Relaxed structures from a DFT study of C on O's site next to Sn on Si's site in SiO2 (P3221)

They can include metastable forms and reference structures, such as a clean host or a free molecule. Learned potentials proposed many of the starting structures, and made any amorphous part.

A periodic cell (CO95Si47Sn), relaxed in HSE06:
144
Lattice="-12.4556 4.3147 0 -2.4911 -12.9442 0 7.4733 4.3147 10.9336" pbc="T T T"
Si -6.203 -10.66 0
Si -3.725 -6.366 0.001
Si -6.198 -2.066 0.001
O -4.795 -10.369 0.715
O -7.194 -6.088 0.685
O -2.304 -6.048 0.673
O -11.395 -4.665 0.664
O -4.773 -1.807 0.703
O -12.256 2.549 0.74
O -7.285 2.51 0.721
C -11.999 -5.704 0.773
O -9.724 -1.794 0.767
O -12.269 -2.342 0.994
O -9.61 -6.92 1.139
O -4.747 -6.835 1.149
O -7.248 -2.563 1.121
O -2.284 -2.537 1.073
O -9.773 1.761 1.094
O -4.787 1.823 1.108
O -2.329 -11.152 1.158
Si -3.737 -10.87 1.837
Si -6.175 -6.568 1.842
Si -1.213 -6.53 1.754
Si -3.695 -2.28 1.807
Si -11.182 2.033 1.822
Si -6.204 2.072 1.828
Si -8.653 -2.289 1.861
Si -10.97 -6.713 1.98
O -1.649 -7.979 2.347
O -11.561 -8.101 2.523
O -6.675 -7.93 2.54
O -4.169 -3.653 2.507
O 0.762 -3.653 2.501
O -6.654 0.702 2.546
O -1.791 0.73 2.53
O -9.139 -3.653 2.572
O -1.115 -5.453 2.947
O -3.569 -1.143 2.945
O -6.077 3.239 2.938
O -3.591 -9.701 2.952
O -6.049 -5.419 2.965
O 1.446 -1.172 2.982
O -8.479 -1.14 2.982
O -10.788 -5.674 3.198
Si -2.55 -8.628 3.54
Si -0.156 -4.349 3.629
Si -7.613 -8.624 3.655
Si -10.006 -4.366 3.728
Si -5.089 -4.322 3.652
Si -7.554 -0.018 3.672
Si -2.656 -0.019 3.651
Si -10.054 4.241 3.661
O -3.401 -7.456 4.229
O -11.071 -3.313 4.331
O 1.504 1.091 4.312
O -8.531 -7.499 4.363
O -1.08 -3.253 4.36
O -6.002 -3.204 4.363
O -3.607 1.038 4.409
O -8.494 1.07 4.4
O -1.576 -9.319 4.628
O 0.795 -5.075 4.709
O -1.654 -0.706 4.713
O -4.155 -5.011 4.772
O -6.591 -0.687 4.78
O -9.14 3.581 4.813
O -4.203 3.586 4.759
O -9.024 -4.915 4.885
Si -3.626 -6.391 5.41
Si 1.273 -6.437 5.418
Si -1.165 -2.054 5.439
Si 1.353 2.277 5.396
Si -8.613 -6.35 5.5
Si -6.136 -2.059 5.489
Si -8.637 2.225 5.514
Si -3.702 2.235 5.485
O -9.729 -1.875 6.059
O 0.29 -1.811 6.087
O 2.758 2.532 6.143
O -7.163 -6.138 6.15
O -2.241 -6.109 6.177
O -4.727 -1.817 6.228
O -7.228 2.507 6.243
O -2.266 2.505 6.158
O -4.702 -6.999 6.445
O 0.25 1.86 6.495
O 0.24 -6.854 6.583
O 2.755 -2.556 6.631
O -7.236 -2.505 6.582
O -2.198 -2.449 6.608
O -4.742 1.793 6.637
O -7.204 6.138 6.61
Si -6.079 -6.67 7.211
Si -8.691 -2.272 7.22
Si -1.16 2.062 7.245
Si -1.181 -6.579 7.294
Si 1.303 -2.255 7.259
Si -3.623 -2.245 7.326
Si 3.807 2.078 7.281
Si -6.152 2.056 7.355
O -1.574 0.661 7.937
O -4.159 4.938 7.9
O -1.66 -7.938 8.009
O 3.294 -7.91 7.999
O -4.014 -3.64 8.02
O 0.803 -3.608 7.969
O 3.309 0.717 7.988
O -6.637 0.683 8.072
O -5.834 -5.549 8.321
O 3.802 -5.344 8.264
O 1.4 -1.064 8.342
O -1.053 -5.414 8.398
O -3.526 -1.059 8.435
O -1.038 3.208 8.377
O 3.91 3.24 8.395
O -6.01 3.189 8.492
Si -5.057 -4.342 9.047
Si 2.356 -8.607 9.112
Si -0.125 -4.298 9.09
Si -7.684 -0.032 9.067
Si 2.342 0.016 9.073
Si -2.536 0.052 9.085
Si -5.05 4.339 9.1
Si -0.128 4.318 9.11
O -6.134 -3.281 9.529
O -3.406 1.28 9.677
O 1.42 -7.506 9.822
O -1.048 -3.178 9.782
O 1.414 1.116 9.792
O -1.069 5.436 9.791
O -5.982 5.463 9.781
O 3.9 -3.266 9.871
O 0.802 -4.982 10.216
O -1.633 -0.674 10.218
O 3.246 -0.727 10.182
O 5.778 3.636 10.224
O -4.044 3.74 10.205
O -4.195 -4.98 10.266
O 0.773 3.619 10.253
Sn -6.372 -1.658 10.597
Si -1.145 -2.042 10.92
Si -3.623 2.34 10.884
Si 6.278 2.275 10.921
Si -1.228 6.576 10.928

A periodic cell (CO95Si47Sn, charge -1, net moment 1 μB), relaxed in HSE06:
144
Lattice="-12.4556 4.3147 0 -2.4911 -12.9442 0 7.4733 4.3147 10.9336" pbc="T T T"
Si -8.573 -6.388 0.027
Si -11.187 -2.116 0.006
Sn -13.679 -6.337 0.126
Si -1.223 -2.028 0.059
O -7.11 -6.102 0.646
O -2.245 -6.107 0.646
O -11.799 -5.982 0.579
O -4.722 -10.391 0.692
O -9.779 -1.796 0.727
O -4.787 -1.815 0.739
O -7.273 2.531 0.689
O -12.258 2.537 0.755
O -12.24 -2.594 1.127
O -7.28 -2.515 1.09
O -9.764 1.791 1.061
O -4.767 1.859 1.053
O -4.68 -6.817 1.177
O -2.298 -2.46 1.186
O -9.49 -6.888 1.257
C -2.154 -11.58 1.659
Si -10.986 -6.574 1.812
Si -6.131 -6.589 1.833
Si -1.224 -6.622 1.788
Si -8.684 -2.237 1.825
Si -11.159 2.044 1.823
Si -6.181 2.078 1.781
Si -3.793 -10.937 1.94
Si -3.745 -2.297 1.875
O -11.62 -7.922 2.445
O -6.645 -7.958 2.507
O -1.75 -7.986 2.469
O -4.195 -3.709 2.514
O -11.638 0.644 2.474
O -6.63 0.7 2.49
O -9.13 -3.599 2.552
O -2.217 0.822 2.57
O -1.065 -5.467 2.915
O -8.52 -1.066 2.924
O -6.054 3.22 2.912
O -3.719 -9.702 3.022
O -10.905 -5.49 3.02
O -6.069 -5.459 2.986
O 1.484 -1.183 2.985
O -3.714 -1.23 3.084
Si -7.571 -8.664 3.627
Si -2.669 -8.653 3.627
Si -0.107 -4.363 3.599
Si -7.557 0.023 3.625
Si -10.092 4.358 3.557
Si -10.01 -4.339 3.682
Si -5.128 -4.347 3.671
Si -2.816 -0.059 3.743
O -3.516 -7.48 4.33
O -6.046 -3.212 4.347
O -1.015 -3.246 4.319
O -8.47 1.136 4.342
O -8.479 -7.566 4.377
O -10.961 -3.265 4.411
O 1.475 1.088 4.394
O -1.701 -9.336 4.729
O 0.84 -5.057 4.706
O -6.618 -0.688 4.726
O -1.654 -0.716 4.655
O -3.742 0.885 4.664
O -4.137 3.52 4.694
O -9.103 3.685 4.66
O -9.024 -5.003 4.771
O -4.22 -5.017 4.824
Si -1.156 -2.054 5.398
Si -8.636 2.349 5.398
Si -8.627 -6.395 5.473
Si -3.696 -6.389 5.49
Si 1.315 -6.387 5.477
Si -6.166 -2.048 5.463
Si 1.296 2.265 5.462
Si -3.727 2.223 5.559
O 0.253 -1.758 6.121
O -7.217 2.692 6.088
O -7.217 -6.168 6.206
O -2.29 -6.093 6.215
O -9.757 -1.76 6.235
O -4.751 -1.825 6.198
O -2.271 2.477 6.199
O 2.7 2.572 6.199
O -2.227 -2.506 6.508
O 2.753 -2.427 6.527
O -4.752 -6.971 6.564
O 0.208 -6.838 6.556
O -7.267 -2.476 6.554
O 0.229 1.801 6.584
O -7.256 6.13 6.555
O -4.774 1.978 6.752
Si 1.327 -2.204 7.24
Si -6.151 -6.664 7.305
Si -1.19 -6.558 7.296
Si -3.634 -2.307 7.262
Si -8.655 -2.226 7.324
Si -1.186 2.039 7.311
Si 3.789 2.089 7.283
Si -6.271 2.185 7.289
O -6.867 0.801 7.826
O -4.02 -3.739 7.891
O 0.838 -3.573 7.94
O -1.661 -7.922 8.01
O 3.338 -7.925 8.01
O -1.641 0.676 8.039
O 3.32 0.727 8.007
O -4.215 4.953 8.033
O -5.939 -5.51 8.389
O -1.01 -5.394 8.393
O -3.474 -1.169 8.397
O 1.445 -1.06 8.375
O -1.046 3.216 8.411
O 3.948 3.237 8.403
O 3.933 -5.41 8.463
O -6.213 3.281 8.474
Si -5.049 -4.315 9.01
Si 2.388 -8.606 9.119
Si -0.064 -4.282 9.077
Si -2.58 -0.054 9.14
Si 2.363 0.041 9.11
Si -7.649 0.127 9.072
Si -0.125 4.335 9.112
Si -5.174 4.305 9.161
O -6.009 -3.141 9.46
O 3.793 -3.101 9.728
O 1.443 -7.5 9.802
O -1.007 -3.204 9.812
O -3.525 1.056 9.823
O 1.41 1.157 9.779
O -1.072 5.453 9.778
O -6.06 5.431 9.892
O -4.177 -4.957 10.222
O 0.892 -4.968 10.173
O -6.593 -0.318 10.169
O -4.243 3.549 10.236
O -1.641 -0.721 10.272
O 3.254 -0.623 10.281
O 5.782 3.636 10.255
O 0.799 3.661 10.253
Si 1.34 -6.33 10.914
Si 3.772 -2.016 10.92
Si 1.274 2.278 10.931
Si -1.219 6.608 10.902

A periodic cell (CO95Si47Sn), relaxed in DD-r2SCAN (41.7% exact exchange):
144
Lattice="-12.2604 4.2471 0 -2.4521 -12.7414 0 7.3562 4.2471 10.7833" pbc="T T T"
Si -6.088 -10.468 0.012
Si -3.658 -6.231 0.013
Si -6.082 -1.998 0.01
Si -8.548 2.255 0.007
O -2.222 -5.944 0.632
O -4.66 -10.21 0.672
O -7.033 -5.992 0.652
O -11.165 -4.579 0.69
O -9.518 -1.772 0.725
O -4.642 -1.768 0.66
O -12.008 2.516 0.696
O -7.117 2.484 0.678
C -11.791 -5.6 0.769
O -2.193 -2.49 1.114
O -12.032 -2.287 1.052
O -9.564 1.739 1.134
O -2.234 -10.956 1.199
O -9.422 -6.796 1.159
O -4.623 -6.72 1.185
O -7.075 -2.507 1.158
O -4.657 1.805 1.15
Si -3.659 -10.718 1.827
Si -6.064 -6.479 1.83
Si -1.189 -6.429 1.75
Si -8.497 -2.268 1.849
Si -3.621 -2.256 1.793
Si -10.989 1.99 1.809
Si -6.091 2.029 1.815
Si -10.789 -6.621 1.969
O -1.658 -7.869 2.305
O -4.125 -3.625 2.447
O 0.727 -3.619 2.448
O -11.383 -8.003 2.484
O -6.588 -7.838 2.483
O -8.993 -3.629 2.526
O -6.572 0.662 2.486
O -1.772 0.678 2.47
O -6.009 3.162 2.946
O -3.565 -9.576 2.958
O -5.981 -5.361 2.971
O -1.137 -5.381 2.954
O -3.536 -1.155 2.952
O 1.399 -1.172 2.981
O -8.377 -1.143 2.984
O -10.641 -5.602 3.193
Si -2.549 -8.479 3.51
Si -7.521 -8.476 3.618
Si -0.185 -4.264 3.593
Si -5.036 -4.242 3.612
Si -7.466 -0.003 3.632
Si -2.64 -0.008 3.613
Si -9.923 4.19 3.625
Si -9.872 -4.29 3.686
O -3.399 -7.298 4.158
O -10.921 -3.215 4.241
O 1.453 1.128 4.224
O -8.423 -7.33 4.278
O -5.933 -3.102 4.277
O -1.092 -3.144 4.28
O -8.392 1.109 4.312
O -3.577 1.082 4.311
O -1.584 -9.117 4.619
O 0.754 -4.947 4.694
O -1.66 -0.639 4.711
O -4.162 3.587 4.749
O -4.111 -4.881 4.752
O -6.518 -0.623 4.764
O -9.033 3.579 4.805
O -8.913 -4.794 4.866
Si 1.339 2.274 5.337
Si -3.558 -6.254 5.352
Si 1.264 -6.307 5.352
Si -8.47 -6.221 5.44
Si -6.032 -1.993 5.425
Si -1.14 -1.987 5.386
Si -3.635 2.235 5.419
Si -8.496 2.225 5.452
O -9.534 -1.835 5.946
O -7.01 -6.034 6.044
O 0.324 -1.77 5.991
O -2.189 2.485 6.046
O 2.755 2.505 6.039
O -2.149 -6.001 6.056
O -4.612 -1.773 6.12
O -7.072 2.485 6.128
O -4.576 -6.857 6.43
O 0.286 -6.747 6.539
O -7.084 -2.46 6.537
O 0.287 1.832 6.458
O 2.753 -2.509 6.591
O -2.124 -2.41 6.572
O -4.625 1.765 6.587
O -7.052 6.041 6.567
Si -5.979 -6.574 7.136
Si -8.549 -2.255 7.129
Si -1.147 -6.494 7.201
Si -3.562 -2.23 7.241
Si 1.291 -2.238 7.176
Si -1.137 2.018 7.157
Si 3.754 2.026 7.193
Si -6.046 2.012 7.26
O 0.766 -3.593 7.832
O -1.595 0.624 7.799
O 3.227 0.665 7.848
O -4.115 4.827 7.771
O -1.662 -7.852 7.863
O 3.212 -7.827 7.858
O -3.991 -3.626 7.879
O -6.569 0.644 7.925
O 3.705 -5.297 8.198
O -5.803 -5.489 8.28
O -1.059 -5.371 8.335
O 1.348 -1.089 8.288
O -1.05 3.123 8.315
O 3.82 3.147 8.333
O -3.499 -1.085 8.379
O -5.939 3.109 8.418
Si -5.015 -4.269 8.944
Si -7.603 -0.019 8.948
Si 2.291 -8.472 8.998
Si -0.148 -4.232 8.978
Si 2.273 0.024 8.963
Si -2.525 0.052 8.974
Si -4.994 4.273 8.985
Si -0.152 4.257 8.994
O -6.054 -3.178 9.395
O -3.393 1.279 9.537
O -1.057 -3.094 9.628
O 1.361 1.151 9.63
O -5.914 5.412 9.627
O -1.075 5.396 9.633
O 1.369 -7.35 9.664
O 3.803 -3.16 9.705
O 0.775 -4.859 10.123
O 3.169 -0.656 10.101
O -1.598 -0.617 10.102
O 5.668 3.622 10.129
O -3.998 3.716 10.103
O -4.152 -4.857 10.169
O 0.746 3.616 10.156
Sn -6.272 -1.583 10.475
Si -1.111 -1.983 10.777
Si -3.556 2.321 10.752
Si 6.197 2.265 10.782

A periodic cell (CO95Si47Sn, charge -1, net moment 1 μB), relaxed in DD-r2SCAN (41.7% exact exchange):
144
Lattice="-12.2604 4.2471 0 -2.4521 -12.7414 0 7.3562 4.2471 10.7833" pbc="T T T"
Si -8.428 -6.272 0.025
Si -11.005 -2.074 0.007
Si -6.087 -1.985 -0.001
Sn -13.44 -6.222 0.122
Si -1.186 -1.984 0.061
O -6.958 -6.017 0.603
O -2.176 -6.009 0.616
O -11.577 -5.891 0.569
O -7.112 2.507 0.637
O -4.61 -10.231 0.669
O -9.584 -1.779 0.683
O -4.664 -1.78 0.695
O -12.012 2.47 0.711
O -12.014 -2.566 1.145
O -7.117 -2.48 1.115
O -9.551 1.752 1.094
O -4.654 1.819 1.079
O -4.569 -6.729 1.185
O -2.217 -2.43 1.206
O -9.301 -6.784 1.267
C -2.089 -11.428 1.626
Si -10.795 -6.5 1.8
Si -6.025 -6.52 1.803
Si -1.199 -6.545 1.769
Si -3.673 -2.287 1.848
Si -8.536 -2.235 1.801
Si -10.962 1.978 1.808
Si -6.079 2.023 1.756
Si -3.721 -10.811 1.913
O -6.565 -7.883 2.436
O -1.753 -7.904 2.409
O -11.434 -7.847 2.391
O -4.15 -3.695 2.441
O -11.46 0.583 2.422
O -6.567 0.646 2.41
O -9.003 -3.601 2.478
O -2.185 0.733 2.482
O -1.068 -5.424 2.914
O -8.416 -1.103 2.927
O -5.985 3.121 2.915
O -3.673 -9.617 3.022
O -10.754 -5.449 3.022
O -5.994 -5.422 2.971
O 1.446 -1.206 2.983
O -3.68 -1.258 3.076
Si -9.954 4.284 3.511
Si -7.487 -8.525 3.579
Si -2.657 -8.532 3.584
Si -9.878 -4.273 3.635
Si -5.068 -4.292 3.614
Si -0.13 -4.298 3.558
Si -7.466 0.012 3.574
Si -2.806 -0.064 3.689
O -3.506 -7.351 4.243
O -1.028 -3.15 4.211
O -8.388 -7.4 4.266
O -10.814 -3.165 4.302
O -5.971 -3.142 4.252
O -8.364 1.141 4.253
O 1.436 1.105 4.312
O -3.724 0.934 4.531
O -8.979 3.659 4.639
O -1.69 -9.152 4.706
O 0.79 -4.934 4.703
O -1.673 -0.666 4.653
O -6.522 -0.648 4.684
O -4.104 3.53 4.688
O -8.912 -4.879 4.757
O -4.162 -4.914 4.779
Si -1.127 -2.006 5.327
Si -8.487 2.323 5.329
Si -8.479 -6.275 5.398
Si -3.619 -6.278 5.413
Si 1.311 -6.268 5.409
Si -6.046 -2.005 5.381
Si 1.297 2.251 5.399
Si -3.661 2.215 5.481
O 0.296 -1.734 5.999
O -7.053 2.633 5.974
O -7.046 -6.087 6.067
O -2.19 -6.011 6.074
O -4.618 -1.805 6.068
O -9.548 -1.735 6.112
O -2.192 2.429 6.072
O 2.713 2.538 6.09
O -4.618 -6.85 6.529
O 0.267 -6.75 6.519
O -2.134 -2.493 6.465
O -7.096 -2.445 6.499
O 2.757 -2.397 6.481
O 0.274 1.776 6.541
O -7.086 6.025 6.515
O -4.652 1.928 6.697
Si 1.318 -2.196 7.143
Si -6.042 -6.582 7.206
Si -1.153 -6.489 7.194
Si -3.558 -2.309 7.162
Si -8.495 -2.217 7.226
Si -1.158 1.982 7.211
Si 3.751 2.03 7.194
Si -6.154 2.118 7.189
O -3.981 -3.735 7.748
O -6.763 0.74 7.691
O 0.803 -3.562 7.8
O -1.662 -7.848 7.859
O -8.988 -3.596 7.869
O -1.64 0.619 7.891
O 3.248 0.669 7.864
O -4.168 4.836 7.891
O -5.896 -5.45 8.309
O -1.019 -5.356 8.313
O -3.439 -1.205 8.318
O 1.392 -1.084 8.296
O -1.069 3.126 8.333
O 3.873 3.14 8.34
O 3.86 -5.365 8.383
O -6.136 3.185 8.383
Si -5.003 -4.252 8.882
Si -7.544 0.119 8.948
Si 2.337 -8.475 9.003
Si -0.092 -4.223 8.954
Si -2.564 -0.065 9.015
Si 2.301 0.033 8.987
Si -5.118 4.232 9.035
Si -0.154 4.262 8.986
O -5.924 -3.049 9.294
O 1.407 -7.348 9.639
O -1.024 -3.125 9.644
O 3.72 -3.024 9.565
O 1.369 1.17 9.616
O -1.078 5.404 9.609
O -3.499 1.059 9.656
O -5.994 5.378 9.718
O 0.854 -4.855 10.075
O -4.149 -4.848 10.113
O -6.506 -0.281 10.062
O -4.198 3.522 10.131
O 0.761 3.636 10.143
O -1.625 -0.673 10.162
O 3.183 -0.587 10.172
O 5.687 3.62 10.158
Si 1.33 -6.214 10.772
Si 3.724 -1.972 10.771
Si -1.188 6.525 10.753

A periodic cell (CO95Si47Sn), relaxed in r2SCAN:
144
Lattice="-12.2978 4.2601 0 -2.4596 -12.7802 0 7.3787 4.2601 10.8319" pbc="T T T"
Si -6.092 -10.495 0.013
Si -3.666 -6.237 0.006
Si -6.09 -1.991 0.009
Si -8.564 2.281 0.008
O -4.635 -10.243 0.648
O -7.029 -6.008 0.636
O -2.197 -5.967 0.596
O -4.623 -1.761 0.638
O -11.155 -4.572 0.729
O -9.514 -1.776 0.698
O -12.011 2.533 0.668
O -7.105 2.513 0.658
C -11.795 -5.601 0.784
O -2.167 -2.51 1.142
O -12.039 -2.291 1.098
O -2.192 -11 1.233
O -9.43 -6.84 1.176
O -4.607 -6.748 1.211
O -7.062 -2.522 1.187
O -9.56 1.739 1.164
O -4.637 1.802 1.181
Si -3.648 -10.765 1.832
Si -6.073 -6.51 1.839
Si -1.192 -6.453 1.76
Si -3.62 -2.272 1.8
Si -11.014 1.99 1.814
Si -6.099 2.03 1.822
Si -8.511 -2.284 1.855
Si -10.816 -6.659 1.985
O -1.669 -7.909 2.308
O -4.139 -3.662 2.437
O 0.726 -3.653 2.434
O -11.421 -8.059 2.482
O -6.602 -7.892 2.474
O -9.01 -3.668 2.521
O -6.597 0.64 2.47
O -1.766 0.647 2.457
O -3.597 -9.623 2.989
O -6.019 -5.393 3.004
O -1.179 -5.397 2.978
O -8.428 -1.157 3.012
O -3.562 -1.174 2.987
O 1.374 -1.188 3.013
O -6.043 3.155 2.984
O -10.679 -5.644 3.234
Si -2.576 -8.504 3.532
Si -7.547 -8.501 3.637
Si -5.062 -4.252 3.628
Si -0.201 -4.271 3.604
Si -7.504 0.003 3.643
Si -2.652 -0.006 3.628
Si -9.973 4.206 3.644
Si -9.906 -4.305 3.703
O -3.445 -7.306 4.16
O -10.979 -3.216 4.229
O 1.428 1.152 4.221
O -8.459 -7.333 4.279
O -5.975 -3.091 4.27
O -1.116 -3.128 4.277
O -8.445 1.137 4.302
O -3.603 1.109 4.3
O -1.602 -9.114 4.671
O 0.744 -4.94 4.728
O -4.129 -4.866 4.797
O -6.547 -0.592 4.802
O -1.67 -0.608 4.763
O -4.172 3.628 4.797
O -8.942 -4.782 4.91
O -9.076 3.623 4.854
Si -3.566 -6.261 5.38
Si 1.269 -6.322 5.365
Si -6.049 -1.986 5.445
Si -1.141 -1.981 5.416
Si -3.637 2.251 5.442
Si 1.345 2.292 5.366
Si -8.486 -6.229 5.467
Si -8.52 2.246 5.473
O -9.539 -1.838 5.935
O 0.346 -1.765 6.007
O 2.789 2.523 6.045
O -7.005 -6.035 6.058
O -2.127 -6.008 6.058
O -4.604 -1.764 6.123
O -7.067 2.51 6.123
O -2.169 2.503 6.053
O -4.562 -6.879 6.492
O 0.315 1.825 6.52
O 0.314 -6.783 6.584
O -7.087 -2.474 6.584
O 2.787 -2.526 6.642
O -2.111 -2.434 6.624
O -4.614 1.752 6.632
O -7.048 6.046 6.617
Si -5.994 -6.602 7.178
Si -1.143 -6.528 7.229
Si -8.578 -2.275 7.151
Si 1.302 -2.258 7.213
Si -1.136 2.017 7.196
Si 3.771 2.019 7.225
Si -3.575 -2.252 7.273
Si -6.062 2.007 7.283
O 0.768 -3.639 7.843
O -1.611 0.602 7.819
O -4.135 4.81 7.78
O -1.673 -7.908 7.871
O 3.214 -7.884 7.864
O -4.023 -3.668 7.891
O -6.609 0.618 7.922
O 3.231 0.634 7.858
O 3.667 -5.327 8.239
O -5.853 -5.533 8.362
O -1.078 -5.413 8.394
O -3.532 -1.112 8.439
O 1.332 -1.116 8.356
O -1.079 3.118 8.381
O 3.809 3.133 8.395
O -5.978 3.097 8.471
Si 2.286 -8.502 9.036
Si -5.056 -4.279 8.992
Si -0.153 -4.253 9.018
Si -7.66 -0.017 8.974
Si -2.547 0.046 9.016
Si 2.268 0.026 9.004
Si -5.022 4.281 9.021
Si -0.162 4.274 9.036
O -6.118 -3.178 9.417
O -1.078 -3.095 9.646
O 1.343 1.177 9.648
O -3.437 1.282 9.57
O -5.955 5.439 9.646
O 1.35 -7.361 9.685
O 3.769 -3.141 9.707
O -1.093 5.437 9.656
O -4.172 -4.837 10.24
O 0.781 -4.85 10.191
O -1.601 -0.601 10.164
O 3.176 -0.617 10.176
O -4.014 3.746 10.162
O 0.749 3.659 10.224
O 5.684 3.657 10.193
Sn -6.282 -1.557 10.521
Si -1.107 -1.99 10.823
Si -3.562 2.334 10.803
Si 6.226 2.279 10.827

A periodic cell (CO95Si47Sn, charge -1, net moment 1 μB), relaxed in r2SCAN:
144
Lattice="-12.2978 4.2601 0 -2.4596 -12.7802 0 7.3787 4.2601 10.8319" pbc="T T T"
Si -8.451 -6.28 0.024
Si -11.029 -2.066 0.004
Si -6.097 -1.98 0.001
Sn -13.486 -6.229 0.129
Si -1.18 -1.984 0.056
O -6.956 -6.028 0.582
O -2.16 -6.012 0.605
O -11.59 -5.896 0.559
O -7.105 2.533 0.617
O -4.597 -10.257 0.659
O -9.582 -1.772 0.662
O -4.647 -1.768 0.674
O -12.015 2.477 0.684
O -7.106 -2.496 1.149
O -9.546 1.741 1.127
O -4.643 1.813 1.115
O -4.56 -6.767 1.206
O -12.023 -2.575 1.17
O -2.193 -2.451 1.23
O -9.308 -6.803 1.293
C -2.072 -11.506 1.642
Si -6.039 -6.551 1.807
Si -1.195 -6.572 1.779
Si -10.825 -6.524 1.812
Si -8.555 -2.252 1.811
Si -10.985 1.97 1.817
Si -6.095 2.023 1.767
Si -3.716 -10.866 1.916
Si -3.674 -2.302 1.852
O -1.756 -7.955 2.4
O -11.46 -7.898 2.391
O -6.589 -7.934 2.425
O -4.165 -3.731 2.425
O -11.497 0.557 2.418
O -6.599 0.624 2.4
O -9.035 -3.642 2.465
O -2.179 0.691 2.46
O -6.032 -5.455 2.998
O -1.092 -5.458 2.955
O 1.431 -1.227 3.017
O -8.467 -1.125 2.967
O -6.029 3.116 2.954
O -3.685 -9.68 3.059
O -10.815 -5.478 3.061
O -3.707 -1.282 3.108
Si -9.998 4.3 3.525
Si -2.669 -8.56 3.602
Si -7.525 -8.544 3.596
Si -5.091 -4.305 3.625
Si -0.145 -4.308 3.58
Si -7.505 0.013 3.593
Si -9.925 -4.281 3.652
Si -2.822 -0.065 3.701
O -3.542 -7.363 4.235
O -6.01 -3.138 4.247
O -1.06 -3.137 4.206
O -8.44 -7.396 4.262
O -10.871 -3.145 4.293
O 1.41 1.133 4.305
O -8.418 1.162 4.253
O -3.76 0.969 4.506
O -6.546 -0.623 4.727
O -1.691 -0.638 4.71
O -4.122 3.582 4.736
O -9.023 3.701 4.69
O -1.69 -9.142 4.755
O -8.952 -4.859 4.805
O -4.173 -4.904 4.813
O 0.78 -4.911 4.76
Si -8.5 -6.277 5.424
Si -3.622 -6.29 5.431
Si 1.321 -6.27 5.436
Si -6.06 -2.004 5.403
Si -1.132 -2.004 5.357
Si -8.513 2.342 5.358
Si 1.31 2.272 5.427
Si -3.668 2.236 5.499
O 0.318 -1.731 6.008
O -7.052 2.653 5.98
O -7.038 -6.087 6.065
O -2.167 -6.025 6.072
O -4.608 -1.802 6.074
O -9.549 -1.722 6.121
O -2.175 2.445 6.073
O 2.754 2.554 6.095
O -7.094 -2.471 6.545
O -2.117 -2.522 6.522
O 2.787 -2.414 6.538
O -4.604 -6.877 6.577
O 0.299 -6.783 6.576
O 0.303 1.779 6.595
O -7.074 6.035 6.575
O -4.643 1.914 6.74
Si -6.055 -6.608 7.234
Si -1.151 -6.522 7.225
Si -3.567 -2.329 7.199
Si 1.323 -2.213 7.18
Si -1.158 1.981 7.242
Si 3.771 2.024 7.231
Si -6.166 2.109 7.214
Si -8.514 -2.235 7.26
O -6.795 0.713 7.689
O -4.005 -3.774 7.772
O 0.798 -3.602 7.819
O -1.673 -7.904 7.871
O -9.026 -3.635 7.881
O -1.648 0.593 7.899
O 3.254 0.639 7.876
O -4.188 4.823 7.892
O -5.942 -5.487 8.373
O -1.048 -5.393 8.374
O 3.86 -5.403 8.448
O -3.472 -1.225 8.377
O 1.367 -1.103 8.357
O -1.101 3.121 8.392
O 3.861 3.127 8.407
O -6.168 3.168 8.437
Si -5.041 -4.264 8.929
Si 2.333 -8.502 9.046
Si -0.109 -4.239 8.999
Si 2.296 0.031 9.028
Si -7.569 0.118 8.984
Si -0.168 4.275 9.026
Si -2.581 -0.064 9.053
Si -5.142 4.244 9.067
O -5.977 -3.043 9.311
O 3.717 -3.023 9.59
O 1.356 1.19 9.642
O -1.101 5.441 9.631
O 1.389 -7.357 9.667
O -1.057 -3.121 9.67
O -3.528 1.082 9.676
O -6.036 5.409 9.73
O 0.849 -4.845 10.146
O -6.501 -0.24 10.108
O -4.178 -4.836 10.186
O -1.626 -0.644 10.223
O 3.192 -0.568 10.236
O -4.207 3.566 10.195
O 0.757 3.673 10.209
O 5.707 3.659 10.224
Si 1.339 -6.226 10.827
Si 3.742 -1.973 10.819
Si -1.186 6.556 10.804
